DFT results

[HSE06-D3(BJ)//r²SCAN+rVV10] (111)-oriented β-PbF2 surface, reaction Pb(CH3)2* → Pb vacancy + Pb(CH3)2(g) at a top Pb atom (originally bonded to 7 F), surface unit cell of 1.35 nm² (remark: not checked against measurements; may include a rearrangement of the surface; the vacancy's form may be peculiar to r2SCAN+rVV10): desorption energy of the etching product = 1.50 eV
[ωB97M-V//r²SCAN+rVV10] NiF2 surface with (110) orientation, reaction NiBr* + F* → Ni vacancy + NiFBr(g) at a top Ni atom (originally bonded to 5 F), surface unit cell of 1.20 nm² (remark: not checked against measurements; a state may be metastable): desorption energy of the etching product = 4.92 eV
[r²SCAN+rVV10] fluorinated monoclinic ZrO2(-111) surface at a F coverage of 18.0 nm⁻², reaction Zr(HCOO)* + 3 F* → Zr vacancy + ZrF3(HCOO)(g) at a top Zr atom (originally bonded to 6 F; already out on the surface, 6.4 Å from its lattice site), surface: rebuilt, cell area: 1.33 nm² (remark: not checked against measurements; includes a rearrangement of the surface; the surface has many rebuilt forms, and lower ones may exist; the surface is metastable, as it has a lower form): desorption energy of the etching product = 3.20 eV
[HSE06-D3(BJ)//r²SCAN+rVV10] α-AlF3(01-12) with a single AlF3 ad-unit, reaction Al(NH2)* + 2 F* → AlF2(NH2)(g) at the added Al atom (originally bonded to 5 F), surface unit cell of 1.92 nm² (remark: not checked against measurements): desorption energy of the etching product = 3.74 eV
[HSE06-D3(BJ)//r²SCAN+rVV10] GaF3(01-12) with an extra GaF3 formula unit, reaction Ga(OCH3)* + 2 F* → GaF2(OCH3)(g) at the added Ga atom (originally bonded to 6 F), surface unit cell of 2.01 nm² (remark: not checked against measurements; a state may be metastable): desorption energy of the etching product = 3.11 eV
[RPBE//r²SCAN+rVV10] (100)-oriented β-ZrF4 surface, reaction Zr(acnac)* + 3 F* → Zr vacancy + ZrF3(acnac)(g) (acnac = 4-iminopent-2-en-2-olate) at a top Zr atom (originally bonded to 6 F), surface unit cell of 1.54 nm² (remark: not checked against measurements): desorption energy of the etching product = 0.67 eV
[rev-vdW-DF2//r²SCAN+rVV10] InF3(01-12), reaction In(OH)3* → In vacancy + In(OH)3(g) at a top In atom (originally bonded to 6 F), 1.17 nm² cell (remark: not checked against measurements): desorption energy of the etching product = 4.87 eV
[rev-vdW-DF2//r²SCAN+rVV10] CoCl2(10-14) with one added CoCl2 unit, reaction Co(CO)2* + 2 Cl* → CoCl2(CO)2(g) at the added Co atom (originally bonded to 4 Cl), 1.49 nm² cell (remark: not checked against measurements; another spin state is close in energy): desorption energy of the etching product = 1.55 eV
[r²SCAN+rVV10] SrF2 surface with (111) orientation, reaction Sr(HCOO)* + F* → Sr vacancy + SrF(HCOO)(g) at a top Sr atom (originally bonded to 7 F), surface unit cell of 1.29 nm² (remark: not checked against measurements): desorption energy of the etching product = 6.19 eV
[r²SCAN+rVV10] SnF4 surface with (001) orientation, reaction Sn(CH3COO)* + 3 F* → Sn vacancy + SnF3(CH3COO)(g) at a top Sn atom (originally bonded to 6 F), surface unit cell of 1.65 nm² (remark: not checked against measurements): desorption energy of the etching product = 4.46 eV
[RPBE//r²SCAN+rVV10] F-terminated β-Ga2O3(010) (11.6 F/nm²), reaction Ga(dmae)3* → Ga vacancy + Ga(dmae)3(g) (dmae = 2-dimethylaminoethoxide) at a top Ga atom (originally bonded to 3 F and 2 O), surface unit cell of 1.37 nm² (remark: not checked against measurements; a state may be metastable; crowded by its periodic images; the surface is metastable, as it has a lower form): desorption energy of the etching product = 0.88 eV
[RPBE//r²SCAN+rVV10] fluorinated (0001)-oriented alpha-phase Al2O3, fluorine areal density 10.2×10¹⁴ cm⁻², reaction Al(HCOO)* + 2 F* → Al vacancy + AlF2(HCOO)(g) at a top Al atom (originally bonded to 3 F and 3 O), surface: rebuilt, cell area: 1.37 nm² (remark: not checked against measurements; the surface has many rebuilt forms, and lower ones may exist): desorption energy of the etching product = 3.32 eV
[ωB97M-V//r²SCAN+rVV10] chlorinated monoclinic HfO2(-111), with 9.2 Cl per nm², reaction Hf(dmae)3* + Cl* → Hf vacancy + HfCl(dmae)3(g) (dmae = 2-dimethylaminoethoxide) at a top Hf atom (originally bonded to 4 O and 3 Cl), 1.31 nm² cell (remark: not checked against measurements; includes the strain of a crowded layer; may include a rearrangement of the surface): desorption energy of the etching product = 2.52 eV
[rev-vdW-DF2//r²SCAN+rVV10] CuCl2(001), reaction Cu(PEt3)2* + 2 Cl* → Cu vacancy + CuCl2(PEt3)2(g) at a top Cu atom (originally bonded to 4 Cl), 1.67 nm² cell (remark: not checked against measurements; a lower magnetic state may exist; a state may be metastable; a structure isn't fully relaxed; another spin state is close in energy; includes a change of distant moments; its electronic state is in doubt): desorption energy of the etching product = 2.91 eV
[RPBE//r²SCAN+rVV10] fluorinated anatase TiO2(101), with 10.3 F per nm², reaction Ti(NMe2)* + 3 F* → Ti vacancy + TiF3(NMe2)(g) at a top Ti atom (originally bonded to 4 O and 2 F), 1.16 nm² cell (remark: not checked against measurements): desorption energy of the etching product = 1.26 eV
[RPBE//r²SCAN+rVV10] Fe(110) surface with an adatom, reaction Fe(CH3COO)2* → Fe(CH3COO)2(g) at the added Fe atom (originally bonded to 4 Fe), surface unit cell of 1.44 nm² (remark: not checked against measurements; a state may be metastable; its electronic state is in doubt): desorption energy of the etching product = 2.21 eV
[RPBE//r²SCAN+rVV10] CuCl surface with (110) orientation, reaction Cu(SMe2)* + Cl* → Cu vacancy + CuCl(SMe2)(g) at a top Cu atom (originally bonded to 3 Cl), surface unit cell of 1.60 nm² (remark: not checked against measurements; the whole slab distorted, so it may not be the real surface): desorption energy of the etching product = 0.23 eV
[RPBE//r²SCAN+rVV10] HfF4(100) with an extra HfF4 formula unit, reaction HfH3* + F* → HfH3F(g) at the added Hf atom (originally bonded to 6 F), surface unit cell of 1.52 nm² (remark: not checked against measurements): desorption energy of the etching product = 0.47 eV
[rev-vdW-DF2//r²SCAN+rVV10] alpha-PdCl2(110), reaction Pd(CH3CN)* + 2 Cl* → Pd vacancy + PdCl2(CH3CN)(g) at a top Pd atom (originally bonded to 4 Cl), surface unit cell of 1.55 nm² (remark: not checked against measurements; a state may be metastable): desorption energy of the etching product = 3.40 eV
[r²SCAN+rVV10] bare rutile GeO2(110), reaction Ge(hfac)4* + 4 H* (on O) → Ge vacancy holding 4 H + Ge(hfac)4(g) at a top Ge atom (originally bonded to 5 O), 1.43 nm² cell (remark: not checked against measurements; a state may be metastable; crowded by its periodic images; sensitive to the slab's thickness): desorption energy of the etching product = 2.31 eV
[r²SCAN+rVV10] δ-ZnCl2 cut to expose its (100) plane, reaction Zn(py)2* + 2 Cl* → Zn vacancy + ZnCl2(py)2(g) (py = pyridine) at a top Zn atom (originally bonded to 4 Cl), surface unit cell of 1.82 nm² (remark: not checked against measurements): desorption energy of the etching product = 2.16 eV
[RPBE//r²SCAN+rVV10] F-terminated bixbyite In2O3(111) (3.4 F nm⁻²), reaction In(OiPr)2* + F* → In vacancy + InF(OiPr)2(g) at a top In atom (originally bonded to 3 O and 3 F), surface unit cell of 1.78 nm² (remark: not checked against measurements): desorption energy of the etching product = 3.34 eV
[ωB97M-V//r²SCAN+rVV10] F-terminated bixbyite Y2O3(111) (3.1 F nm⁻²), reaction Y(NMe2)3* → Y vacancy + Y(NMe2)3(g) at a top Y atom (originally bonded to 3 O and 3 F), surface unit cell of 1.94 nm² (remark: not checked against measurements; a state may be metastable): desorption energy of the etching product = 7.10 eV
[r²SCAN+rVV10] amorphous form of HfOF2, reaction HfH3* + F* → Hf vacancy + HfH3F(g) at a top Hf atom (originally bonded to 6 F), surface unit cell of 1.39 nm² (remark: not checked against measurements; one site of one small amorphous model): desorption energy of the etching product = 4.11 eV
[RPBE//r²SCAN+rVV10] CdF2(111), reaction Cd(CO)* + 2 F* → Cd vacancy + CdF2(CO)(g) at a top Cd atom (originally bonded to 7 F), 1.50 nm² cell (remark: not checked against measurements): desorption energy of the etching product = 2.34 eV
[RPBE//r²SCAN+rVV10] FeCl2 surface with (10-14) orientation, reaction Fe(TMEDA)* + 2 Cl* → Fe vacancy + FeCl2(TMEDA)(g) (TMEDA = tetramethylethylenediamine) at a top Fe atom (originally bonded to 5 Cl), surface unit cell of 1.50 nm² (remark: not checked against measurements; includes a rearrangement of the surface; its electronic state is in doubt; the vacancy's form may be peculiar to r2SCAN+rVV10): desorption energy of the etching product = -1.24 eV
[RPBE//r²SCAN+rVV10] LaCl3 surface with (10-10) orientation, reaction La(C2H5)3* → La vacancy + La(C2H5)3(g) at a top La atom (originally bonded to 8 Cl), surface unit cell of 1.96 nm² (remark: not checked against measurements): desorption energy of the etching product = 1.03 eV
[HSE06-D3(BJ)//r²SCAN+rVV10] LiF(100), reaction Li(en)* + F* → Li vacancy + LiF(en)(g) (en = ethylenediamine) at a top Li atom (originally bonded to 5 F), 1.18 nm² cell (remark: not checked against measurements): desorption energy of the etching product = 3.68 eV
[rev-vdW-DF2//r²SCAN+rVV10] YF3(010) with one added YF3 unit, reaction Y(CH3)2* + F* → YF(CH3)2(g) at the added Y atom (originally bonded to 6 F), 1.66 nm² cell (remark: not checked against measurements): desorption energy of the etching product = 2.64 eV
[r²SCAN+rVV10] 5-fold site on the ScF3(100) surface, reaction Sc(THF)2* + 3 F* → Sc vacancy + ScF3(THF)2(g) at a top Sc atom (originally bonded to 5 F), surface unit cell of 1.62 nm² (remark: not checked against measurements; a state may be metastable; includes a rearrangement of the surface; the vacancy's form may be peculiar to r2SCAN+rVV10): desorption energy of the etching product = 4.83 eV
[r²SCAN+rVV10] 5-fold site on the CrF3(01-12) surface, reaction Cr* + 3 F* → Cr vacancy + CrF3(g) at a top Cr atom (originally bonded to 5 F), surface unit cell of 1.27 nm² (remark: not checked against measurements; includes a rearrangement of the surface): desorption energy of the etching product = 6.18 eV
[r²SCAN+rVV10] CuBr surface with (110) orientation, reaction Cu(NH3)* + Br* → Cu vacancy + CuBr(NH3)(g) at a top Cu atom (originally bonded to 3 Br), surface unit cell of 1.78 nm² (remark: not checked against measurements; the whole slab distorted, so it may not be the real surface): desorption energy of the etching product = 1.79 eV